Relaxed structures from a DFT study of Cl on C's site at the Si core of the basal 30° Shockley partial in SiC (P63mc)

They can include metastable forms and reference structures, such as a clean host or a free molecule. Learned potentials proposed many of the starting structures, and made any amorphous part.

The defect in the dipole's cell (C447ClSi448, charge +3), relaxed in r2SCAN:
896
Lattice="19.1785 -20.1684 -0.681 18.2296 20.1684 0.7312 0 0 12.3107" pbc="T T T"
Si 11.866 0.263 0.045
Si 20.796 -2.195 0.129
C 15.391 -0.33 0.084
C 17.274 -17.955 0.195
Si 20.839 -17.333 0.198
C 20.892 -5.354 0.241
Si 19.092 -4.73 0.228
C 19.044 -2.834 0.155
C 24.412 -2.808 0.19
Si 15.483 -2.218 0.191
C 15.554 -15.432 0.286
C 20.888 -15.443 0.251
Si 19.116 -14.809 0.261
C 19.14 -12.913 0.291
C 24.5 -12.931 0.316
Si 15.586 -12.285 0.325
Si 20.924 -12.294 0.293
C 15.592 -10.403 0.324
C 20.93 -10.399 0.303
Si 17.366 -9.772 0.302
Si 22.708 -9.773 0.325
C 17.36 -7.879 0.283
C 22.703 -7.863 0.319
Si 15.577 -7.261 0.298
Si 20.908 -7.25 0.284
C 15.559 -5.376 0.27
Si 13.776 -4.755 0.31
Si 24.45 -4.72 0.284
C 13.738 -2.863 0.275
Si 10.248 -2.319 0.337
C 13.806 -12.901 0.363
C 10.257 -10.389 0.425
C 26.286 -10.412 0.389
Si 12.036 -9.771 0.374
C 12.032 -7.892 0.355
Si 10.252 -7.284 0.416
Si 26.273 -7.29 0.415
C 10.248 -5.413 0.421
C 26.267 -5.34 0.384
Si 28.073 -9.798 0.459
C 28.069 -7.874 0.486
Si 8.478 -4.784 0.496
C 8.486 -2.907 0.536
Si 26.044 -2.022 0.474
C 31.685 -5.359 0.605
Si 29.924 -4.729 0.572
Si 8.666 0.245 0.592
C 3.222 -2.845 0.669
C 30.007 -2.819 0.673
Si 5.001 -2.222 0.652
Si 31.844 -2.182 0.736
C 5.075 -0.328 0.75
Si 3.329 0.311 0.78
Si 35.436 0.326 0.844
C 31.904 -0.292 0.852
Si 30.187 0.382 0.948
C 3.427 2.202 0.876
Si 7.051 2.783 0.94
C 8.848 2.113 0.99
C 30.213 2.256 1.03
Si 33.75 2.853 0.965
C 7.09 4.682 0.998
Si 5.303 5.331 0.966
Si 7.111 7.844 1.043
Si 28.488 2.984 1.141
Si 10.698 5.289 1.123
Si 32.023 5.383 1.069
C 10.691 7.207 1.126
C 28.492 4.829 1.159
Si 26.711 5.429 1.235
C 26.709 7.299 1.228
Si 12.475 7.843 1.209
Si 28.488 7.911 1.169
C 12.468 9.748 1.221
Si 24.926 10.403 1.226
C 24.929 12.281 1.222
C 24.997 2.263 1.307
C 12.497 4.682 1.258
C 23.182 4.756 1.317
Si 16.074 5.349 1.326
Si 21.399 5.379 1.339
C 16.052 7.246 1.284
C 21.384 7.266 1.307
Si 17.828 7.876 1.304
Si 23.153 7.901 1.281
C 17.819 9.765 1.293
C 23.15 9.777 1.264
Si 14.255 10.381 1.265
Si 19.599 10.399 1.292
C 14.259 12.286 1.286
C 19.605 12.292 1.301
Si 12.488 12.906 1.258
Si 17.834 12.913 1.311
Si 23.16 12.91 1.27
C 17.857 14.804 1.343
C 23.175 14.791 1.302
Si 16.094 15.436 1.346
Si 21.414 15.431 1.339
Si 25.049 0.391 1.445
C 14.339 2.189 1.42
C 19.703 2.218 1.422
Si 12.521 2.783 1.353
Si 17.91 2.84 1.423
Si 23.212 2.879 1.364
C 17.864 4.727 1.356
C 16.142 17.333 1.41
Si 17.938 17.965 1.423
C 23.335 -0.294 1.518
Si 19.791 0.326 1.529
C 18.009 19.859 1.5
C 18.052 -0.321 1.57
Si 14.445 0.298 1.598
C 19.934 -17.959 1.723
Si 18.174 -17.326 1.743
C 16.388 -2.846 1.729
C 21.712 -2.826 1.692
Si 18.136 -2.208 1.682
Si 23.453 -2.175 1.709
C 12.66 -0.352 1.693
C 18.217 -15.438 1.795
Si 16.451 -14.801 1.825
Si 21.793 -14.819 1.799
C 21.817 -12.918 1.829
Si 18.252 -12.29 1.835
C 18.258 -10.402 1.84
Si 20.034 -9.772 1.839
C 14.693 -7.88 1.845
C 20.028 -7.873 1.824
Si 18.24 -7.255 1.815
C 18.221 -5.365 1.778
C 23.578 -5.339 1.822
Si 16.432 -4.739 1.791
Si 21.765 -4.725 1.776
C 27.206 -2.725 1.824
Si 12.823 -2.234 1.806
C 16.471 -12.911 1.855
Si 12.925 -12.27 1.912
Si 23.603 -12.304 1.852
C 12.927 -10.396 1.905
C 23.606 -10.402 1.871
Si 14.701 -9.769 1.866
Si 25.387 -9.786 1.923
C 25.378 -7.866 1.936
Si 12.91 -7.265 1.882
Si 23.585 -7.245 1.866
C 12.892 -5.379 1.865
Si 11.111 -4.758 1.943
Si 27.199 -4.68 1.922
Si 9.364 -9.771 1.973
C 9.362 -7.898 1.961
Si 7.589 -7.274 2.021
Si 28.973 -7.244 2.046
C 7.598 -5.401 2.045
C 11.065 -2.832 1.95
C 28.978 -5.317 2.061
Si 5.84 -4.75 2.106
Si 7.666 -2.26 2.118
Si 32.601 -4.732 2.176
C 5.877 -2.857 2.165
Si 2.356 -2.209 2.22
Si 29.078 -2.136 2.183
C 7.827 -0.368 2.196
C 32.663 -2.832 2.261
Si 34.465 -2.198 2.284
C 2.423 -0.314 2.296
Si 0.676 0.32 2.321
Si 6.027 0.285 2.279
C 34.535 -0.305 2.375
Si 32.789 0.342 2.42
Si 27.641 0.56 2.356
C 6.126 2.173 2.446
Si 4.346 2.817 2.432
C 29.283 -0.282 2.462
C 32.852 2.224 2.501
C 4.394 4.711 2.49
Si 9.78 2.722 2.62
Si 31.107 2.877 2.574
C 9.791 4.643 2.627
C 31.128 4.756 2.615
Si 8.001 5.301 2.561
C 8.008 7.217 2.587
C 27.62 2.371 2.7
Si 29.374 5.427 2.692
C 29.377 7.298 2.7
Si 9.794 7.836 2.657
C 9.789 9.748 2.686
Si 25.852 2.935 2.819
C 25.828 4.796 2.792
Si 13.394 5.325 2.8
Si 24.051 5.406 2.84
C 13.376 7.229 2.762
C 18.721 7.256 2.849
C 24.043 7.284 2.818
Si 15.155 7.862 2.812
Si 20.492 7.888 2.844
Si 25.817 7.91 2.773
C 15.146 9.757 2.809
C 20.486 9.771 2.829
C 25.815 9.779 2.756
Si 11.573 10.38 2.75
Si 16.929 10.392 2.83
Si 22.263 10.405 2.808
C 11.572 12.297 2.777
C 16.935 12.289 2.845
C 22.269 12.291 2.811
Si 15.162 12.909 2.836
Si 20.499 12.915 2.84
C 11.606 2.135 2.895
C 22.352 2.234 2.921
Si 15.234 2.824 2.947
Si 20.566 2.855 2.946
C 15.19 4.713 2.866
C 20.525 4.738 2.889
Si 18.741 5.364 2.887
C 15.186 14.804 2.869
C 20.519 14.801 2.873
Si 18.757 15.435 2.893
C 26.053 -0.253 2.973
Si 22.424 0.348 3.038
C 17.034 2.207 2.971
C 18.8 17.329 2.952
C 15.398 -0.334 3.128
C 20.69 -0.31 3.085
Si 17.138 0.313 3.083
C 19.039 -2.835 3.236
Si 20.79 -2.195 3.21
C 17.275 -17.955 3.273
Si 20.841 -17.333 3.274
C 20.889 -15.443 3.328
Si 19.116 -14.809 3.339
C 15.56 -5.376 3.344
C 20.891 -5.356 3.32
Si 19.092 -4.73 3.306
C 13.738 -2.867 3.331
C 24.442 -2.788 3.258
Si 15.482 -2.222 3.255
Si 26.224 -2.117 3.307
Si 11.788 0.253 3.294
C 15.555 -15.431 3.364
C 13.807 -12.901 3.441
C 19.14 -12.913 3.369
C 24.499 -12.926 3.393
Si 15.586 -12.285 3.401
Si 20.924 -12.294 3.37
C 15.592 -10.402 3.399
C 20.93 -10.4 3.381
Si 17.366 -9.772 3.379
Si 22.708 -9.773 3.404
C 12.033 -7.892 3.432
C 17.36 -7.88 3.359
C 22.701 -7.866 3.398
Si 15.578 -7.261 3.375
Si 20.908 -7.251 3.362
C 26.279 -5.303 3.438
Si 13.777 -4.758 3.383
Si 24.469 -4.699 3.359
C 10.256 -10.387 3.503
C 26.288 -10.41 3.467
Si 12.036 -9.771 3.45
Si 28.071 -9.782 3.534
Si 10.252 -7.285 3.484
Si 26.284 -7.229 3.478
C 10.247 -5.416 3.491
C 28.066 -7.858 3.561
Si 8.476 -4.79 3.584
Si 29.906 -4.704 3.644
C 8.473 -2.918 3.647
Si 10.227 -2.317 3.597
C 31.675 -5.352 3.684
C 3.223 -2.845 3.741
C 29.942 -2.803 3.713
Si 5.003 -2.222 3.721
Si 31.769 -2.181 3.794
C 5.084 -0.327 3.794
Si 3.334 0.311 3.837
Si 8.593 0.26 3.841
C 31.868 -0.29 3.941
Si 35.438 0.326 3.924
Si 30.12 0.366 4.017
C 3.43 2.201 3.951
Si 7.037 2.798 4.024
Si 33.751 2.854 4.044
Si 5.3 5.337 4.045
C 8.812 2.137 4.087
C 30.208 2.245 4.111
C 7.082 4.693 4.077
Si 32.024 5.383 4.147
Si 7.111 7.847 4.121
C 10.217 -0.507 4.16
Si 28.48 2.94 4.225
C 28.487 4.806 4.24
Si 10.7 5.29 4.197
C 10.691 7.208 4.203
Si 28.487 7.914 4.248
C 12.502 4.687 4.33
Si 26.713 5.427 4.312
C 26.71 7.299 4.305
Si 12.475 7.845 4.285
C 12.466 9.751 4.297
C 23.15 9.778 4.341
Si 14.253 10.384 4.342
Si 24.927 10.404 4.303
C 24.93 12.282 4.299
Si 12.48 12.915 4.334
Si 23.16 12.91 4.345
C 24.995 2.268 4.376
Si 12.534 2.793 4.424
Si 23.214 2.88 4.436
C 17.862 4.726 4.434
C 23.18 4.758 4.393
Si 16.072 5.348 4.404
Si 21.399 5.38 4.415
C 16.052 7.245 4.362
C 21.383 7.267 4.385
Si 17.827 7.876 4.382
Si 23.152 7.903 4.358
C 17.819 9.765 4.371
Si 19.599 10.399 4.37
C 14.255 12.29 4.364
C 19.605 12.292 4.379
Si 17.833 12.913 4.389
C 17.857 14.803 4.422
C 23.176 14.792 4.374
Si 16.093 15.435 4.425
Si 21.414 15.431 4.415
Si 25.092 0.388 4.476
C 14.355 2.191 4.492
C 19.698 2.218 4.5
Si 17.906 2.839 4.501
C 16.145 17.332 4.492
Si 17.938 17.964 4.503
C 18.032 -0.32 4.649
C 23.352 -0.284 4.573
Si 19.778 0.326 4.605
C 18.01 19.859 4.58
Si 23.476 -2.166 4.745
C 12.845 -0.367 4.749
Si 14.531 0.297 4.66
C 19.937 -17.96 4.801
Si 18.176 -17.326 4.82
Si 21.77 -4.72 4.849
C 16.374 -2.843 4.808
C 21.721 -2.82 4.763
Si 18.125 -2.207 4.759
C 18.218 -15.438 4.873
Si 16.451 -14.801 4.903
Si 21.791 -14.814 4.877
C 16.47 -12.91 4.932
C 21.817 -12.915 4.907
Si 18.251 -12.29 4.913
Si 23.605 -12.302 4.93
C 18.257 -10.401 4.917
C 23.608 -10.399 4.949
Si 14.706 -9.775 4.944
Si 20.033 -9.772 4.916
C 14.704 -7.893 4.923
C 20.025 -7.874 4.902
Si 18.238 -7.255 4.893
Si 23.59 -7.241 4.938
C 12.926 -5.418 4.943
C 18.217 -5.365 4.856
C 23.577 -5.337 4.893
Si 16.427 -4.738 4.869
C 27.204 -2.737 4.887
Si 12.869 -2.261 4.88
Si 12.925 -12.268 4.989
C 12.928 -10.394 4.983
Si 25.39 -9.773 4.994
C 9.365 -7.89 5.039
C 25.385 -7.851 5.001
Si 12.927 -7.285 4.96
Si 11.151 -4.837 5.017
Si 27.191 -4.672 4.986
C 11.165 -3.009 5.02
Si 9.365 -9.767 5.051
Si 7.588 -7.276 5.1
Si 28.97 -7.236 5.119
C 7.59 -5.405 5.125
C 28.973 -5.321 5.14
Si 5.83 -4.756 5.184
Si 32.594 -4.726 5.247
C 5.844 -2.87 5.245
Si 7.603 -2.252 5.199
Si 29.034 -2.14 5.239
C 32.641 -2.828 5.318
Si 2.363 -2.209 5.297
C 7.615 -0.359 5.296
Si 34.448 -2.198 5.353
C 2.442 -0.314 5.373
C 34.533 -0.305 5.447
Si 0.685 0.319 5.398
Si 5.93 0.301 5.37
C 29.164 -0.26 5.519
Si 32.788 0.339 5.478
C 6.102 2.187 5.527
Si 4.336 2.829 5.512
C 32.852 2.224 5.577
Si 31.105 2.874 5.641
C 4.388 4.719 5.567
Si 8.003 5.302 5.638
Si 9.799 2.735 5.687
C 9.797 4.65 5.703
C 31.128 4.755 5.691
C 8.009 7.218 5.665
Si 9.794 7.839 5.733
C 27.59 2.378 5.772
Si 29.375 5.43 5.759
C 13.374 7.228 5.84
C 29.377 7.3 5.775
C 9.788 9.753 5.761
C 25.816 9.781 5.834
Si 11.572 10.384 5.827
C 10.243 -0.516 5.899
Si 25.836 2.949 5.882
C 15.188 4.713 5.947
C 25.821 4.806 5.869
Si 13.392 5.322 5.88
Si 24.047 5.411 5.916
C 18.721 7.256 5.926
C 24.041 7.288 5.895
Si 15.154 7.862 5.889
Si 20.492 7.888 5.922
Si 25.817 7.912 5.85
C 15.144 9.758 5.886
C 20.487 9.772 5.907
Si 16.928 10.392 5.908
Si 22.263 10.405 5.886
C 11.57 12.299 5.855
C 16.933 12.29 5.922
C 22.27 12.292 5.889
Si 15.159 12.911 5.912
Si 20.499 12.915 5.918
C 15.182 14.806 5.946
C 25.94 -0.271 6.018
C 11.637 2.153 5.955
C 22.352 2.237 5.996
Si 15.23 2.823 6.028
Si 20.566 2.856 6.022
C 20.525 4.739 5.966
Si 18.741 5.364 5.964
C 20.521 14.802 5.95
Si 18.758 15.436 5.97
C 18.805 17.33 6.03
Si 22.427 0.351 6.092
Si 27.59 0.566 6.119
C 17.032 2.207 6.053
C 15.39 -0.33 6.24
C 20.692 -0.309 6.155
Si 11.866 0.263 6.201
Si 17.134 0.314 6.182
C 17.274 -17.955 6.35
C 19.036 -2.835 6.307
C 24.414 -2.798 6.326
Si 15.482 -2.218 6.346
Si 20.784 -2.195 6.272
Si 26.172 -2.117 6.277
Si 20.84 -17.333 6.353
C 15.554 -15.431 6.441
C 20.888 -15.442 6.406
Si 19.116 -14.808 6.417
C 19.14 -12.913 6.447
Si 20.924 -12.294 6.448
C 17.36 -7.879 6.439
Si 20.908 -7.251 6.437
C 15.559 -5.376 6.425
C 20.891 -5.356 6.394
Si 19.091 -4.731 6.381
Si 24.461 -4.705 6.429
C 13.738 -2.863 6.43
C 13.806 -12.9 6.518
C 24.501 -12.929 6.471
Si 15.586 -12.284 6.48
C 15.591 -10.402 6.48
C 20.93 -10.399 6.458
C 26.288 -10.408 6.541
Si 12.036 -9.771 6.53
Si 17.366 -9.772 6.457
Si 22.708 -9.772 6.479
C 12.032 -7.892 6.51
C 22.701 -7.865 6.472
Si 15.577 -7.26 6.453
Si 26.283 -7.227 6.546
C 26.275 -5.301 6.519
Si 13.776 -4.755 6.466
Si 10.248 -2.319 6.492
C 10.257 -10.389 6.581
Si 28.071 -9.781 6.609
C 28.065 -7.856 6.638
Si 10.252 -7.283 6.572
C 10.249 -5.413 6.576
Si 8.478 -4.784 6.651
Si 29.904 -4.701 6.706
C 8.486 -2.907 6.691
Si 8.667 0.245 6.748
C 31.673 -5.35 6.761
C 3.223 -2.845 6.825
C 29.937 -2.799 6.783
Si 5.002 -2.222 6.808
Si 31.767 -2.185 6.854
C 5.075 -0.328 6.906
Si 3.33 0.312 6.935
C 31.882 -0.294 6.999
Si 35.434 0.326 6.996
C 3.427 2.202 7.031
Si 30.154 0.358 7.064
C 8.848 2.113 7.146
Si 7.051 2.783 7.095
Si 33.75 2.853 7.117
Si 5.304 5.332 7.121
C 30.202 2.247 7.181
C 7.09 4.683 7.153
Si 32.022 5.383 7.223
Si 7.112 7.848 7.197
Si 28.483 2.987 7.289
C 28.49 4.832 7.315
Si 10.698 5.29 7.278
C 10.691 7.209 7.28
Si 28.488 7.911 7.325
C 12.497 4.682 7.413
Si 26.709 5.431 7.389
C 16.052 7.246 7.439
C 26.708 7.3 7.384
Si 12.474 7.846 7.363
Si 23.152 7.903 7.437
C 12.465 9.752 7.374
C 17.819 9.765 7.448
C 23.15 9.778 7.42
Si 14.252 10.385 7.419
Si 19.599 10.4 7.448
Si 24.926 10.403 7.381
C 14.254 12.29 7.441
C 24.929 12.281 7.378
Si 12.479 12.916 7.407
Si 23.16 12.91 7.425
Si 25.028 0.409 7.528
C 24.987 2.277 7.45
Si 12.521 2.783 7.508
Si 23.206 2.886 7.515
C 17.864 4.727 7.511
C 23.178 4.761 7.471
Si 16.074 5.349 7.482
Si 21.397 5.381 7.493
C 21.383 7.268 7.462
Si 17.828 7.877 7.459
C 19.605 12.292 7.456
Si 17.833 12.913 7.466
C 17.856 14.804 7.499
C 23.175 14.791 7.457
Si 16.091 15.436 7.499
Si 21.414 15.431 7.495
C 14.339 2.189 7.576
C 19.703 2.218 7.577
Si 17.91 2.84 7.578
C 16.139 17.333 7.562
Si 17.935 17.965 7.577
C 18.052 -0.321 7.726
C 23.322 -0.287 7.659
Si 19.79 0.327 7.682
C 18.008 19.859 7.654
C 21.695 -2.827 7.836
Si 18.135 -2.208 7.837
Si 23.42 -2.166 7.785
C 12.66 -0.352 7.848
Si 14.446 0.298 7.753
C 19.934 -17.959 7.878
Si 18.174 -17.325 7.897
C 18.221 -5.365 7.934
Si 16.432 -4.739 7.946
Si 21.762 -4.726 7.926
C 16.387 -2.846 7.885
C 18.217 -15.438 7.95
Si 16.451 -14.801 7.979
Si 21.793 -14.818 7.954
C 16.471 -12.911 8.01
C 21.817 -12.918 7.985
Si 18.252 -12.29 7.99
Si 23.604 -12.304 8.007
C 18.258 -10.401 7.995
C 23.606 -10.401 8.025
Si 14.701 -9.769 8.021
Si 20.034 -9.772 7.994
C 14.693 -7.88 8.001
C 20.028 -7.872 7.979
Si 12.91 -7.265 8.037
Si 18.24 -7.255 7.971
Si 23.584 -7.246 8.013
C 12.892 -5.379 8.021
C 23.576 -5.34 7.971
C 27.203 -2.727 7.959
Si 12.823 -2.234 7.962
Si 12.925 -12.27 8.068
C 12.927 -10.396 8.06
Si 9.364 -9.771 8.129
Si 25.388 -9.784 8.066
C 9.362 -7.898 8.116
C 25.379 -7.862 8.068
Si 11.111 -4.757 8.098
Si 27.192 -4.676 8.051
C 11.065 -2.832 8.106
Si 7.589 -7.274 8.177
Si 28.971 -7.239 8.191
C 7.598 -5.401 8.2
C 28.974 -5.311 8.219
Si 5.84 -4.75 8.261
Si 32.595 -4.73 8.319
C 5.877 -2.857 8.321
Si 7.666 -2.26 8.273
Si 29.064 -2.131 8.31
C 32.646 -2.829 8.385
Si 2.355 -2.209 8.374
Si 34.456 -2.197 8.425
C 7.827 -0.368 8.351
Si 6.027 0.285 8.434
C 2.423 -0.314 8.451
C 34.529 -0.304 8.525
Si 0.675 0.32 8.475
Si 27.635 0.572 8.472
C 29.268 -0.281 8.619
Si 32.783 0.342 8.554
C 6.126 2.173 8.602
Si 4.346 2.817 8.587
C 4.395 4.712 8.644
C 32.849 2.225 8.652
Si 31.103 2.878 8.715
Si 8.001 5.301 8.715
C 8.008 7.218 8.741
Si 9.78 2.723 8.775
C 9.791 4.643 8.781
C 31.127 4.756 8.767
Si 29.372 5.427 8.846
Si 9.794 7.837 8.809
C 9.788 9.75 8.836
C 27.614 2.372 8.853
C 25.825 4.794 8.947
C 13.376 7.229 8.916
C 29.376 7.298 8.856
Si 25.816 7.91 8.929
C 25.815 9.779 8.912
Si 11.573 10.382 8.903
C 11.57 12.3 8.933
Si 25.962 -1.987 9.026
Si 25.846 2.933 8.968
C 15.19 4.713 9.021
C 20.526 4.739 9.045
Si 13.394 5.325 8.954
Si 18.741 5.364 9.043
Si 24.05 5.406 8.994
C 18.721 7.256 9.004
C 24.043 7.284 8.973
Si 15.155 7.863 8.966
Si 20.492 7.888 9
C 15.145 9.758 8.963
C 20.486 9.771 8.985
Si 16.929 10.392 8.985
Si 22.263 10.405 8.964
C 16.934 12.29 9
C 22.269 12.291 8.966
Si 15.161 12.91 8.988
Si 20.499 12.915 8.995
C 15.182 14.806 9.024
C 20.519 14.801 9.028
Si 18.756 15.435 9.047
C 26.012 -0.193 9.09
C 11.606 2.135 9.051
C 17.035 2.207 9.127
C 22.354 2.235 9.077
Si 15.234 2.824 9.103
Si 20.566 2.856 9.102
C 18.8 17.329 9.105
C 20.691 -0.31 9.241
Si 17.14 0.313 9.24
Si 22.423 0.35 9.186
C 15.4 -0.334 9.284
C 17.274 -17.955 9.427
Si 20.841 -17.334 9.429
C 19.041 -2.834 9.392
C 24.385 -2.796 9.387
Si 15.483 -2.222 9.412
Si 20.79 -2.194 9.363
Si 11.788 0.253 9.45
C 15.554 -15.431 9.518
C 20.889 -15.443 9.483
Si 19.116 -14.809 9.494
C 19.14 -12.913 9.524
C 24.498 -12.927 9.548
Si 20.924 -12.294 9.525
C 20.93 -10.399 9.536
Si 17.366 -9.772 9.534
C 17.36 -7.879 9.515
Si 15.578 -7.261 9.53
Si 20.908 -7.25 9.517
C 15.56 -5.376 9.5
C 20.891 -5.354 9.475
Si 13.777 -4.758 9.538
Si 19.091 -4.73 9.462
Si 24.452 -4.716 9.504
C 13.739 -2.867 9.487
C 13.807 -12.901 9.595
Si 15.586 -12.285 9.556
C 15.592 -10.403 9.554
C 26.286 -10.411 9.619
Si 12.036 -9.771 9.606
Si 22.708 -9.774 9.557
C 12.032 -7.892 9.588
C 22.702 -7.865 9.551
Si 10.252 -7.285 9.64
Si 26.272 -7.284 9.611
C 10.247 -5.416 9.646
C 26.274 -5.326 9.586
C 10.256 -10.388 9.659
Si 28.073 -9.796 9.685
C 28.068 -7.869 9.713
Si 8.476 -4.79 9.74
C 31.676 -5.353 9.84
Si 29.912 -4.72 9.783
C 8.473 -2.918 9.802
Si 10.227 -2.317 9.753
C 3.223 -2.845 9.896
C 29.956 -2.803 9.872
Si 5.003 -2.222 9.876
Si 31.819 -2.176 9.926
C 5.084 -0.327 9.949
Si 3.333 0.311 9.992
Si 8.593 0.26 9.997
C 31.873 -0.287 10.091
Si 35.437 0.327 10.074
Si 30.134 0.395 10.14
C 3.429 2.201 10.106
C 8.812 2.137 10.242
Si 7.037 2.798 10.18
Si 33.75 2.854 10.195
C 7.082 4.693 10.232
Si 5.3 5.336 10.199
C 10.217 -0.507 10.315
C 30.21 2.257 10.261
Si 32.023 5.383 10.3
Si 7.11 7.844 10.274
Si 28.476 2.938 10.376
C 28.485 4.803 10.396
Si 10.7 5.289 10.352
C 10.691 7.208 10.356
Si 12.475 7.843 10.439
Si 28.487 7.913 10.403
C 12.468 9.749 10.45
C 24.999 2.261 10.537
C 12.503 4.687 10.484
C 23.182 4.755 10.549
Si 26.712 5.424 10.468
C 16.052 7.245 10.517
C 21.384 7.266 10.54
C 26.709 7.296 10.461
Si 17.827 7.876 10.537
Si 23.153 7.902 10.514
C 17.819 9.765 10.526
C 23.15 9.777 10.497
Si 14.254 10.383 10.496
Si 19.599 10.399 10.525
Si 24.927 10.403 10.458
C 14.257 12.289 10.518
C 19.605 12.292 10.534
C 24.93 12.282 10.454
Si 12.485 12.91 10.483
Si 17.833 12.913 10.544
Si 23.16 12.91 10.501
C 23.175 14.792 10.53
Si 25.08 0.386 10.641
C 14.355 2.191 10.647
Si 12.534 2.793 10.579
Si 23.215 2.877 10.595
C 17.863 4.726 10.589
Si 16.073 5.348 10.56
Si 21.4 5.379 10.571
C 17.856 14.804 10.576
Si 16.093 15.436 10.577
Si 21.414 15.431 10.57
C 16.141 17.333 10.638
C 23.353 -0.285 10.733
C 19.701 2.217 10.656
Si 17.907 2.838 10.657
Si 17.937 17.965 10.654
C 18.009 19.859 10.733
C 18.035 -0.32 10.806
Si 14.531 0.298 10.815
Si 19.782 0.326 10.763
C 21.726 -2.82 10.921
Si 18.129 -2.207 10.917
Si 23.468 -2.154 10.909
C 12.845 -0.367 10.905
C 19.936 -17.96 10.956
Si 18.175 -17.327 10.975
C 18.217 -15.439 11.028
Si 21.79 -14.815 11.033
Si 18.238 -7.254 11.049
C 18.218 -5.364 11.012
C 23.578 -5.332 11.049
Si 16.427 -4.738 11.025
Si 21.764 -4.719 11.006
C 16.377 -2.843 10.964
Cl 27.22 -2.721 11.032
Si 12.869 -2.261 11.035
Si 16.45 -14.801 11.058
C 16.47 -12.911 11.088
C 21.815 -12.916 11.063
Si 12.925 -12.269 11.145
Si 18.251 -12.29 11.068
Si 23.603 -12.306 11.086
C 12.928 -10.395 11.138
C 18.258 -10.401 11.073
C 23.606 -10.403 11.104
Si 14.706 -9.775 11.099
Si 20.034 -9.772 11.072
Si 25.387 -9.789 11.15
C 14.704 -7.893 11.079
C 20.027 -7.873 11.057
Si 12.927 -7.285 11.115
Si 23.586 -7.247 11.094
C 12.926 -5.419 11.098
Si 9.365 -9.767 11.207
C 9.365 -7.89 11.195
C 25.383 -7.865 11.157
Si 27.19 -5.071 11.159
Si 11.151 -4.837 11.172
C 11.165 -3.009 11.175
Si 7.588 -7.276 11.256
Si 28.991 -7.3 11.275
C 7.59 -5.405 11.281
C 28.995 -5.355 11.297
Si 5.83 -4.756 11.34
Si 32.602 -4.731 11.401
C 5.844 -2.87 11.4
Si 7.602 -2.252 11.355
C 32.655 -2.827 11.474
Si 2.362 -2.209 11.452
Si 34.465 -2.197 11.506
Si 29.461 -2.026 11.467
C 7.615 -0.359 11.451
C 2.442 -0.314 11.528
Si 5.93 0.301 11.525
C 34.538 -0.304 11.601
Si 0.684 0.319 11.552
Si 32.798 0.345 11.633
C 29.218 -0.234 11.688
C 6.102 2.187 11.682
C 32.854 2.225 11.731
Si 4.335 2.828 11.667
C 4.388 4.719 11.723
Si 9.799 2.735 11.842
Si 31.11 2.88 11.796
C 31.129 4.757 11.845
Si 8.003 5.301 11.793
C 8.008 7.217 11.82
C 27.599 2.361 11.93
C 9.797 4.65 11.858
Si 29.374 5.429 11.915
C 29.377 7.298 11.93
Si 9.795 7.833 11.888
C 9.79 9.747 11.916
Si 25.841 2.937 12.046
C 25.824 4.796 12.026
Si 13.392 5.321 12.035
C 13.374 7.227 11.995
Si 15.155 7.861 12.044
Si 25.817 7.91 12.006
C 15.145 9.757 12.041
C 25.816 9.78 11.989
Si 11.58 10.369 11.982
Si 22.263 10.405 12.041
C 11.585 12.284 12.011
C 22.27 12.292 12.044
C 10.243 -0.516 12.054
C 11.637 2.153 12.11
C 15.188 4.712 12.102
C 20.527 4.737 12.122
Si 18.742 5.363 12.12
Si 24.05 5.407 12.073
C 18.721 7.256 12.082
C 24.043 7.285 12.051
Si 20.493 7.887 12.077
C 20.487 9.771 12.062
Si 16.929 10.391 12.063
C 16.935 12.289 12.078
Si 15.162 12.909 12.068
Si 20.499 12.915 12.073
C 15.185 14.805 12.101
C 20.521 14.802 12.105
Si 18.758 15.436 12.125
C 25.956 -0.281 12.187
C 17.032 2.207 12.209
C 22.357 2.233 12.155
Si 15.23 2.823 12.184
Si 20.568 2.854 12.179
C 18.803 17.331 12.183
C 20.7 -0.31 12.315
Si 17.135 0.314 12.338
Si 22.435 0.348 12.263
Si 27.607 0.557 12.313
